When a Pb-on-C substitution in 3C-carborundum (neutral charge state) is calculated with PBEsol, the Pb–Si interatomic distance (4 closest Si neighbours) is 2.31 Å and the stretching force constant between lead and each of its 4 nearest silicon atoms is 16.0 eV/Å².